{"compound": "CoCdSb₂S₂", "space_group": "Pm", "system": "-3% biaxial strain in the (001) plane", "method": "GGA-PBEsol", "DOS near EF (about ±0.2 eV) [states/eV per atom]": 0.274}
{"compound": "TiNb₂TaO₈", "space_group": "Pm", "system": "+3.6% biaxial strain in the (010) plane", "method": "SevenNet-0 (machine-learned potential)", "average volume per atom [Å³ per atom]": 12.4}
{"compound": "Ta₂W₃Ge₂Si₈", "space_group": "Fmm2", "method": "r²SCAN", "average volume per atom [Å³ per atom]": 14.1}
{"compound": "ZnPbSTe", "space_group": "R3m", "method": "GGA-PBEsol", "average volume per atom [Å³ per atom]": 25.0}
{"compound": "Pb₂Bi", "space_group": "P6₃/mmc", "method": "PET-OMAD-S (machine-learned potential)", "average volume per atom [Å³ per atom]": 30.4}
{"compound": "Ta₂WN₃", "space_group": "P3", "method": "MACE-MPA-0 (machine-learned potential)", "formation energy per atom [eV atom⁻¹]": -0.78}
{"compound": "W₃MoO₁₂", "space_group": "P4mm", "method": "r²SCAN", "calculated min. direct gap [eV]": 0.482}
{"compound": "P-AuBr", "system": "-1.5% uniaxial strain along [100]", "method": "PBE+D3(BJ)", "remark": "doubtful", "directionally averaged hole effective mass (harmonic mean) [mₑ]": 0.707}
{"compound": "SnO₂", "space_group": "P4₂/mnm", "system": "on the lattice of IrO2", "method": "GGA-PBEsol", "calculated bandgap energy [eV]": 2.67, "expt.": "unstrained SnO2 (tetragonal, P42/mnm): band gap = 3.6 eV"}
{"compound": "Hg₃SnSe₂Te₂", "space_group": "Pmmm", "method": "rSCAN", "DOS near EF (about ±0.2 eV) [states/eV per atom]": 0.269}
{"compound": "TlScF4", "space_group": "P4/mmm", "method": "r²SCAN", "calculated bandgap energy [eV]": 4.87}
{"compound": "PbSiGe₂", "space_group": "P3m1", "method": "GGA-PBE", "formation energy per atom [eV atom⁻¹]": 0.23}